r2SCAN+D3(BJ)-ATM predicts that PdGa5 [P-62m] (remark: doubtful) has a D(E) averaged from about 0.2 eV below to about 0.2 eV above EF of 0.334 states/eV per atom. TM predicts that Zr4FePd [P4/mmm] has a D(E) averaged from about 0.2 eV below to about 0.2 eV above EF of 0.968 states/eV per atom, an electron spin polarization in an energy window around EF of -8.24 % and a maximum atom-resolved spin moment of 1.254 μB.